Calculated properties

## rhombohedral BiCoSe2 in R-3m, No. 166
DFT-r2SCAN results
wavelength of the dip in R(λ): 580 nm
dip reflectance: 49 %

## monoclinic Ca2ZrRuO6 in P21/c, No. 14
DFT-r2SCAN results
bulk modulus K: 176 GPa

## Ti19O30 in P1
r2SCAN+U shifted to the HSE06 gap results
index of refraction at 589 nm for light polarized 27° from the c-axis: 2.79
RI at 589 nm (vibration direction 30° from b): 2.73
index of refraction at 24° to the a-axis for a wavelength of 589 nm: 3.09

## Cs2Ag2ThSe4 in C2/m
DFT-HSE06 results
computed smallest direct gap: 1.93 eV
bandgap calculated with spin–orbit coupling (SOC): 1.90 eV
computed smallest direct gap including spin–orbit coupling (SOC): 1.90 eV

## Cs2HgI2F2 in I4/mmm
r2SCAN+rVV10 results
elastic constant C11: 36.4 GPa
elastic constant C12: 27.0 GPa
elastic constant C13: 5.2 GPa
elastic constant C33: 37.8 GPa
elastic constant C44: 2.0 GPa
elastic constant C66: 24.4 GPa

## orthorhombic K2As3 in Fmmm, No. 69
r2SCAN+rVV10 results
electron density-of-states effective mass: 2.4 m₀
conduction band effective density of states N_c at 300 K: 9.2e+19 cm^-3
spacing of the two lowest CBs: 0.00 eV
m_h: 0.55 m₀
valence band DOS mass: 0.65 m₀
N_v at 300 K: 1.3e+19 cm^-3

## tetragonal Hf2NbSn in P4/mmm, No. 123
DFT-r2SCAN results
real relative permittivity (n² − k²) at 633 nm: 4.9
imaginary part of the dielectric function at 633 nm: 18

## rhombohedral V2CSb in R-3m, No. 166
DFT-r2SCAN results
modulus of elasticity in shear: 80.9 GPa
elastic modulus (E): 205 GPa
Poisson ratio (ν): 0.27
mass per unit volume: 7.10 g/cm³
incompressibility K: 148 GPa
universal anisotropy: 0.09

## monoclinic Pr3Si2O7Cl3 in P21, No. 4
DFT-r2SCAN results
minimum Si–O interatomic distance: 1.60 Å
minimum Pr–O interatomic distance: 2.34 Å
minimum Pr–Cl interatomic distance: 2.85 Å

## rhombohedral MnSeS in R3m, No. 160
DFT-HSE06 results
computed smallest direct gap: 0.75 eV

## tetragonal KTl(SH)2 in I4/m, No. 87
DFT-r2SCAN results
main component V_zz of the EFG tensor at H: 2.05 ×10²¹ V/m²
EFG asymmetry parameter η at the H site: 0.00
size of the H NMR quadrupolar coupling C_Q: 0.141 MHz
H NQR frequency ν_NQR (highest line): 0.106 MHz
main component V_zz of the EFG tensor at S: 16.0 ×10²¹ V/m²
EFG asymmetry parameter η at the S site: 0.02

## orthorhombic Nb2SiS10 in P21212, No. 18
r2SCAN+rVV10 results
energy above the ground-state hull: 27 meV/atom
energy of cohesion: 4.52 eV/atom
mass per unit volume: 2.77 g/cm³